Simulation summary

formula; case; theory; remark; result
CH2C(O)CHCO* → CH2C(CH)O* + CO* on Pt(111); -; harmonic transition-state theory on optB88-vdW//rev-vdW-DF2; the same calculation in rev-vdW-DF2 missed its lab check on barriers; "log10 of the forward rate constant in s⁻¹ (200 °C) 5.4; log10 of the forward rate constant in s⁻¹ (300 °C) 7.0; log10 of the forward rate constant in s⁻¹ (400 °C) 8.1; log10 of the backward rate constant in s⁻¹ (300 °C, per site at unit coverages) 1.7"
amorphous InGaZnO4 with 6.9 OH groups/nm²; "surface O atom (bonded to Ga and In, and to Sn of the adsorbate; 0.4 Å below the adsorbate-free surface's top heavy atom) beside the adsorbed product of the step O-H* + O-Sn(NMe2)3* → (O)2Sn(NMe2)2* + HNMe2 (earlier: Sn(NMe2)4 binds at O-H and loses NMe2 as HNMe2), adsorbed at an areal density of 0.86/nm²"; r2SCAN on r2SCAN+rVV10 geometries; "one small patch, and a learned potential made the glass; the surface is metastable, as it has a lower form; the product may have lower forms"; "Bader charge of O (ground state) -1.27 e; Bader charge of O (with the core hole, counting its charge) -0.79 e"